Simulation summary

| formula | symmetry | system | functional | result |
|---|---|---|---|---|
| MoZrSi | #62 | (010) slab, thickness t = 7.0 Å | GGA-PBEsol | N(E) within ~0.2 eV of E_F 0.616 states/eV per atom |
| CaY3 | P-6m2 | - | r2SCAN meta-GGA | N(E) within ~0.2 eV of E_F 1.697 states/eV per atom; mean carrier speed at the Fermi energy 1.346 10⁵ m/s |
| Au7In6Sb2 | P-3m1 | (10-10) surface, 7.9 Å film | GGA-PBEsol | N(E) within ~0.2 eV of E_F 0.309 states/eV per atom |
| Sn4CuCo | #166 | (11-20) slab, thickness t = 6.6 Å | r2SCAN meta-GGA | N(E) within ~0.2 eV of E_F 0.719 states/eV per atom |
| TaVGe | Pnma | (010) surface, 6.8 Å film | GGA-PBEsol | N(E) within ~0.2 eV of E_F 0.716 states/eV per atom |
| Nb2B3 | #63 | (001) slab, thickness t = 9.3 Å | r2SCAN meta-GGA | N(E) within ~0.2 eV of E_F 0.285 states/eV per atom |
| ZrSbSe | Immm | - | DFT-LDA | N(E) within ~0.2 eV of E_F 0.178 states/eV per atom |
| IrMg2Si2 | #127 | (100) slab, thickness t = 15.5 Å | HSE12s+SOC | N(E) within ~0.2 eV of E_F 0.302 states/eV per atom |
| BiSc3Te2 | #139 | - | TM | N(E) within ~0.2 eV of E_F 0.624 states/eV per atom |
| Mo3RuCo2Si3 | P3m1 | - | SOGGA | N(E) within ~0.2 eV of E_F 0.662 states/eV per atom |
| ZnAgPdBa | - | (11-20)-oriented slab, thickness ~9 Å, Au replacing the outermost Ag atoms | mBEEF | N(E) within ~0.2 eV of E_F 0.353 states/eV per atom |
| In2NiY | #63 | (001) slab, thickness t = 3.6 Å | HSE06 hybrid DFT | N(E) within ~0.2 eV of E_F 0.831 states/eV per atom |